Simulation summary

HSE06 with 15% exact exchange run on Ni4TaW3O16 (space group P2), share: 15 finished: E_g (HSE06, α = 15%) = 0.00 eV